Simulation summary

## Hf2OsTl (P4/mmm), (110) surface
DFT (r2SCAN) results
specific surface energy: 1.38 J/m²

## SrCd₂As₆O₁₈ (#166), (112̄0) surface plane
r2SCAN+rVV10 results
specific surface energy: 1.19 J/m²

## BaTi₈NbGa₂₆AlO₅ (#107), (0 0 1) surface plane
DFT (r2SCAN) results
specific surface energy: 0.46 J/m²

## beta-MoGe₂ (#139), (0 0 1) surface plane
r2SCAN+rVV10 results
specific surface energy: 1.84 J/m²

## AuSbTe (Pnma), (100) surface
DFT (r2SCAN) results
specific surface energy: 0.07 J/m²

## SrCu₂ZnSe₃ (#62), (1 2 0) surface plane
DFT (r2SCAN) results
remark: perhaps lowered by a distortion
specific surface energy: 0.44 J/m²

## NiPd₂Te₂ (#11), (1 0 1̄) surface plane, spin polarisation off
DFT (r2SCAN) results
specific surface energy: 0.61 J/m²

## Ho₃CuSiSe₇ (#173), (101̄0) surface plane
DFT (r2SCAN) results
specific surface energy: 0.56 J/m²

## Ba₂Sc₈Co₃Ir₅ (#139), (0 0 1) surface plane
DFT (r2SCAN) results
specific surface energy: 0.18 J/m²

## Y₆Hf₁₂Ga₄N₉ (#12), (2 0 1̄) surface plane
DFT (r2SCAN) results
specific surface energy: 2.24 J/m²

## ReIrGa₅Si (#12), (0 0 1) surface plane
DFT (r2SCAN) results
specific surface energy: 1.06 J/m²

## Cd₁₆PdTe₁₆ (#160), (112̄3) surface plane
DFT (r2SCAN) results
specific surface energy: 0.38 J/m²